First-principles data

a-HfO2 (6.7 OH/nm²), HfI4 adsorbed on a full inhibitor layer of acetic acid (bound by AcOH + OH* → C2H3O2* + H2O; 6.7 per nm²), 1.19 nm² cell / ωB97M-V//r2SCAN+rVV10 (remark: not checked against measurements; one patch of a glass that a learned potential made) / non-dissociative adsorption energy (negative if bound) -1.87 eV
pristine Ru(0001), tetrakis(dimethylamido)hafnium adsorbed on a full inhibitor layer of butanethiol (bound by BuSH → C4H9S* + ½ H2; 5.7 per nm²), 1.57 nm² cell / rev-vdW-DF2//r2SCAN+rVV10 (remark: not checked against measurements) / non-dissociative adsorption energy (negative if bound) -0.49 eV
a-SiO2 (4.1 OH/nm²), pentakis(dimethylamido)tantalum adsorbed on a full inhibitor layer of acetic acid (bound by AcOH + OH* → C2H3O2* + H2O; 3.4 per nm²), 1.45 nm² cell / ωB97M-V//r2SCAN+rVV10 (remark: not checked against measurements; one patch of a glass that a learned potential made; the slab has a lower form) / non-dissociative adsorption energy (negative if bound) -0.90 eV
bare W(110), methoxo(methyl)bis(methylcyclopentadienyl)hafnium adsorbed on a full inhibitor layer of butanal (bound by butanal → C4H7O* + ½ H2; 4.0 per nm²), less one molecule per cell,, 1.48 nm² cell / optB88-vdW//r2SCAN+rVV10 (remark: not checked against measurements) / non-dissociative adsorption energy (negative if bound) -1.31 eV